Compound & Symmetry & Case & Functional & Remark & Result \\
\hline
MgAl2O4 spinel & - & C_Al center, chemical potentials referenced to the elemental phases & r2SCAN with HSE06 band edges & not checked against measurements & ΔH_f (E_F = E_VBM + E_g/2) 9.59 eV; defect charge state q (E_F at midgap) 1 e \\
tungstenite (WS2) & P6_3/mmc, No. 194 & Co_i center, chemical potentials referenced to the elemental phases & rev-vdW-DF2 with HSE06 band edges & a lower state may be missing; not checked against measurements & ΔH_f (E_F = E_VBM + E_g/2) 1.41 eV; defect charge state q (E_F at midgap) -1 e \\
cubic Y2O3 & Ia-3 & Sc on Y's site, on the 8a site with 6 O neighbours at a mean 2.28 Å, with the pure elements as reservoirs & rev-vdW-DF2 with HSE06 band edges & not checked against measurements & ΔH_f (E_F = E_VBM + E_g/2) 0.31 eV; defect charge state q (E_F at midgap) 0.00 e \\
zinc-blende ZnTe & - & Co_i center, chemical potentials referenced to the elemental phases & r2SCAN+rVV10 with HSE06 band edges & a lower state may be missing; not checked against measurements & ΔH_f (E_F = E_VBM + E_g/2) 2.02 eV; defect charge state q (E_F at midgap) 1 e \\
antimonselite (Sb2Se3) & - & Na_Sb center, at the 4c position, 6 × Se at ⟨d⟩ = 2.95 Å, Δμ = 0 for every species exchanged, relative to its elemental phase & rev-vdW-DF2 with HSE06 band edges & not checked against measurements & ΔH_f (E_F = E_VBM + E_g/2) -1.06 eV; defect charge state q (E_F at midgap) -2 e \\
zinc-blende Ge0.5Si0.5 & F-43m, No. 216 & Mg_i center, chemical potentials referenced to the elemental phases & rev-vdW-DF2 with HSE06 band edges & a lower state may be missing; not checked against measurements & ΔH_f (E_F = E_VBM + E_g/2) 2.12 eV; defect charge state q (E_F at midgap) 2 e \\
C & Fd-3m, No. 227 & Be_C center, chemical potentials referenced to the elemental phases & r2SCAN with HSE06 band edges & an unsure finite-size correction; not checked against measurements & ΔH_f (E_F = E_VBM + E_g/2) 3.69 eV; defect charge state q (E_F at midgap) -2 e \\
wurtzite BeO & P63mc & interstitial H, with the pure elements as reservoirs & rev-vdW-DF2 with HSE06 band edges & not checked against measurements & ΔH_f (E_F = E_VBM + E_g/2) 2.91 eV; defect charge state q (E_F at midgap) 1 e \\
2H-MoS2 & P6_3/mmc, No. 194 & Ag_i center, chemical potentials referenced to the elemental phases & rev-vdW-DF2 with HSE06 band edges & a lower state may be missing; not checked against measurements & ΔH_f (E_F = E_VBM + E_g/2) 1.91 eV; defect charge state q (E_F at midgap) 1 e \\
zinc-blende BP & F-43m, No. 216 & Sn_P center, chemical potentials referenced to the elemental phases & DFT-HSE06 & not checked against measurements & ΔH_f (E_F = E_VBM + E_g/2) 3.68 eV; defect charge state q (E_F at midgap) -1 e; defect formation energy of the 0 charge state for E_F at the valence band edge 4.20 eV; defect formation energy of the -1 charge state for E_F at the valence band edge 4.66 eV \\
Dy2O3 & Ia-3 & Sb on Dy's site, on the 8a site with 6 O neighbours at a mean 2.28 Å, with the pure elements as reservoirs & rev-vdW-DF2 with HSE06 band edges & the guest's 4f shell is frozen; not checked against measurements & ΔH_f (E_F = E_VBM + E_g/2) 5.92 eV; defect charge state q (E_F at midgap) 2 e \\
ZnInGaO4 (zinc indium gallium oxide) & R3m, No. 160 & Si_In center, chemical potentials referenced to the elemental phases & r2SCAN with HSE06 band edges & not checked against measurements & ΔH_f (E_F = E_VBM + E_g/2) -2.47 eV; defect charge state q (E_F at midgap) 1 e \\
1T-HfS2 & - & Mo_i center, chemical potentials referenced to the elemental phases & r2SCAN+rVV10 with HSE06 band edges & a lower state may be missing; not checked against measurements & ΔH_f (E_F = E_VBM + E_g/2) -0.16 eV; defect charge state q (E_F at midgap) 2 e \\
ZrO2 (zirconium oxide) & P4_2/nmc, No. 137 & Zn_Zr center, dopant-favourable growth limit, (Δμ_Zn, Δμ_Zr) = (-2.18, -8.96) eV with respect to the elements & r2SCAN with HSE06 band edges & not checked against measurements & ΔH_f (E_F = E_VBM + E_g/2) 0.44 eV \\
α-Al2O3 & R-3c & Y on Al's site, with the pure elements as reservoirs & r2SCAN with HSE06 band edges & not checked against measurements & ΔH_f (E_F = E_VBM + E_g/2) 1.14 eV; defect charge state q (E_F at midgap) 0.00 e \\
wurtzite CdS & P6_3mc, No. 186 & Cl_i center, chemical potentials referenced to the elemental phases & rev-vdW-DF2 with HSE06 band edges & a lower state may be missing; not checked against measurements & ΔH_f (E_F = E_VBM + E_g/2) 0.82 eV; defect charge state q (E_F at midgap) -1 e \\
corundum-type Ga2O3 & - & Mn_Ga center, chemical potentials referenced to the elemental phases & r2SCAN with HSE06 band edges & not checked against measurements & ΔH_f (E_F = E_VBM + E_g/2) -0.49 eV; defect charge state q (E_F at midgap) 1 e \\
GeAsSe & Pnna, No. 52 & Cu_i center, chemical potentials referenced to the elemental phases & rev-vdW-DF2 with HSE06 band edges & a lower state may be missing; not checked against measurements & ΔH_f (E_F = E_VBM + E_g/2) 0.27 eV; defect charge state q (E_F at midgap) 1 e \\
tetragonal BaTiO3 & P4mm & Cu on Ba's site, with the pure elements as reservoirs & r2SCAN with HSE06 band edges & the perfect host is probably unstable at 0 K; not checked against measurements & ΔH_f (E_F = E_VBM + E_g/2) 6.49 eV; defect charge state q (E_F at midgap) 0.00 e \\
ordered PbZr0.5Ti0.5O3 & R3m, No. 160 & Mo_Ti center, chemical potentials referenced to the elemental phases & DFT-HSE06 & a hybrid suits this metal reservoir poorly; not checked against measurements & ΔH_f (E_F = E_VBM + E_g/2) 3.63 eV; defect charge state q (E_F at midgap) 2 e; defect formation energy of the +2 charge state for E_F at the valence band edge -0.30 eV; defect formation energy of the +1 charge state for E_F at the valence band edge 1.83 eV; defect formation energy of the 0 charge state for E_F at the valence band edge 4.34 eV; defect formation energy of the -1 charge state for E_F at the valence band edge 7.00 eV \\
HfSiO4 & I41/amd & La on Hf's site, with the pure elements as reservoirs & rev-vdW-DF2 with HSE06 band edges & not checked against measurements & ΔH_f (E_F = E_VBM + E_g/2) 1.93 eV; defect charge state q (E_F at midgap) -1 e \\
B-Ta2O5 & C2/c & Pt on Ta's site, with the pure elements as reservoirs & r2SCAN with HSE06 band edges & not checked against measurements & ΔH_f (E_F = E_VBM + E_g/2) 9.45 eV; defect charge state q (E_F at midgap) -1 e \\
cubic SrTiO3 & Pm-3m & interstitial Na, with the pure elements as reservoirs & r2SCAN with HSE06 band edges & a lower state may be missing; not checked against measurements & ΔH_f (E_F = E_VBM + E_g/2) 1.61 eV; defect charge state q (E_F at midgap) 1 e \\
Ta3N5 & Cmcm & interstitial Li, with the pure elements as reservoirs & r2SCAN with HSE06 band edges & a lower state may be missing; not checked against measurements & ΔH_f (E_F = E_VBM + E_g/2) -2.05 eV; defect charge state q (E_F at midgap) 1 e \\
2H-MoSe2 & - & La_Mo center, chemical potentials referenced to the elemental phases & DFT-HSE06 & a hybrid suits this metal reservoir poorly; not checked against measurements & ΔH_f (E_F = E_VBM + E_g/2) 1.03 eV; defect charge state q (E_F at midgap) -1 e; defect formation energy of the -1 charge state for E_F at the valence band edge 1.73 eV; defect formation energy of the -2 charge state for E_F at the valence band edge 2.52 eV; defect formation energy of the -3 charge state for E_F at the valence band edge 3.80 eV \\
zinc-blende AlP & F-43m & interstitial F, with the pure elements as reservoirs & rev-vdW-DF2 with HSE06 band edges & a lower state may be missing; not checked against measurements & ΔH_f (E_F = E_VBM + E_g/2) -2.54 eV; defect charge state q (E_F at midgap) -1 e \\
ordered In0.125Al0.875N & Cm, No. 8 & Ge_In center, ordered alloy, chemical potentials referenced to the elemental phases & r2SCAN with HSE06 band edges & not checked against measurements & ΔH_f (E_F = E_VBM + E_g/2) -1.30 eV; defect charge state q (E_F at midgap) 1 e \\
PbZrO3 & Pbam & Sn on Pb's site, on the 4g site with 4 O neighbours at a mean 2.50 Å, with the pure elements as reservoirs & rev-vdW-DF2 with HSE06 band edges & not checked against measurements & ΔH_f (E_F = E_VBM + E_g/2) 0.06 eV; defect charge state q (E_F at midgap) 0.00 e \\
ordered Hf0.5Zr0.5O2 & P2_1, No. 4 & As_i center, chemically ordered alloy, growth conditions giving the lowest formation energy, Δμ(As) = 0 eV with respect to elemental As & r2SCAN with HSE06 band edges & a lower state may be missing; not checked against measurements & ΔH_f (E_F = E_VBM + E_g/2) 6.48 eV \\
ordered Sc0.125Al0.875N & Cm, No. 8 & B_N center, ordered-alloy cell, site 2a, Al coordination number 4, mean distance to these Al atoms 1.94 Å, with elemental reference states as the atomic chemical potentials & rev-vdW-DF2 with HSE06 band edges & not checked against measurements & ΔH_f (E_F = E_VBM + E_g/2) 6.54 eV; defect charge state q (E_F at midgap) -1 e \\
CaF2 & Fm-3m & interstitial Ti, with the pure elements as reservoirs & DFT-HSE06 & a lower state may be missing; a hybrid suits this metal reservoir poorly; not checked against measurements & ΔH_f (E_F = E_VBM + E_g/2) -0.51 eV; defect charge state q (E_F at midgap) 2 e; defect formation energy of the +2 charge state for E_F at the valence band edge -9.96 eV; defect formation energy of the +1 charge state for E_F at the valence band edge -2.12 eV; defect formation energy of the 0 charge state for E_F at the valence band edge 6.82 eV \\
HfO2 (hafnium oxide) & Pca2_1, No. 29 & B_i center, chemical potentials referenced to the elemental phases & r2SCAN with HSE06 band edges & a lower state may be missing; not checked against measurements & ΔH_f (E_F = E_VBM + E_g/2) 1.28 eV; defect charge state q (E_F at midgap) 3 e \\